DFT results

Q: What does r²SCAN+rVV10 give for NH3 adsorbed on Ru(0001), with a full layer of H in fcc hollows (coverage 0.99 per nm², intact)?
A: The net atoms-in-molecules (Bader) charge on the adsorbate is 0.14 e and the change in work function on adsorption (ΔΦ) is -0.93 eV.

Q: What does r²SCAN+rVV10 give for butanal adsorbed on α-cristobalite SiO2(101) with 2.4 OSiMe3 and 2.4 OH per nm² (molecular adsorption, coverage 0.61 nm⁻²) (remark: distant slab atoms move, so it may depend on the cell's size; one of several forms of this termination; at best metastable, as a reacted form is lower in r2SCAN+rVV10)?
A: The net atoms-in-molecules (Bader) charge on the adsorbate is 0.03 e and the vacuum energy level shift on adsorption is -0.22 eV.

Q: What does rev-vdW-DF2 give for CH3C(CH)O* on Mo(110)?
A: The net QTAIM charge on the adsorbate is -1.37 e, the ΔΦ_ads at an area of 1.12 nm² per adsorbate is -0.38 eV and the ω_max of the adsorbate (harmonic) is 3031 1/cm.

Q: What does rev-vdW-DF2 give for HCOO* on CO-precovered Rh(111), 6.0 CO nm⁻² (supercell area of 1.01 nm²)?
A: The net QTAIM charge on the adsorbate is -0.44 e, the ΔΦ_ads is -0.38 eV and the ω_max of the adsorbate (harmonic) is 2977 1/cm.